First-principles data

| compound | space group | method | remark | E_form [eV atom⁻¹] | measured |
|---|---|---|---|---|---|
| Fe2LaCeSi2 | P4mm | MS2 | doubtful: it includes the strain energy of another functional's geometry | -0.50 | - |
| PbSiC2 | P3m1 | SevenNet-l3i5 (machine-learned potential) | - | 0.84 | - |
| L12 Co3Pd | - | MACE-MPA-0 (machine-learned potential) | - | 0.07 | - |
| NbSiC2 | R3m | vdW-DF | doubtful: it includes the strain energy of another functional's geometry | 0.05 | - |
| PbZn3S4 | P3m1 | LDA | - | -0.74 | - |
| VMnTe4 | P-6m2 | rev-vdW-DF2 | - | -0.20 | - |
| AlN | P-6m2 | PBE | - | -0.59 | AlN (P63mc): formation enthalpy = -80 kcal/mol (291 K) |
| rutile SnO2 | P42/mnm | PBEsol | doubtful: it includes the strain energy of another functional's geometry | -1.75 | formation enthalpy = -577.6 kJ/mol (tetragonal, 298.15 K) |
| Al3Ga2Sb4As | R3m | PBE | - | -0.20 | - |
| PbB2CGe | Ima2 | r²SCAN | doubtful: it includes the strain energy of another functional's geometry | 0.64 | - |
| Pt3PdGe2Si2 | Pm | r2SCAN+rVV10 | doubtful: it includes the strain energy of another functional's geometry | -0.57 | - |
| ZnSiN2 | P-6m2 | r2SCAN+D3(BJ) | doubtful | 0.28 | - |